Simulation summary

We ran r2SCAN ΔSCF on r2SCAN+rVV10 geometries on a surface Zr atom (bonded to 6 O, and to P of the adsorbate; 1.1 Å below the adsorbate-free surface's top heavy atom) beside intact adsorbed PH3 on bare monoclinic ZrO2(-111) (coverage 0.75 per nm²) (remark: its lab check passed, but had no case like this; its calibration, in a metal, may not carry over; less sure for a transition metal in a compound) and found that its EB(Zr 3d5/2) (adsorbate-free surface E_vac = 0, calibrated to one experimental line) is 186.85 eV.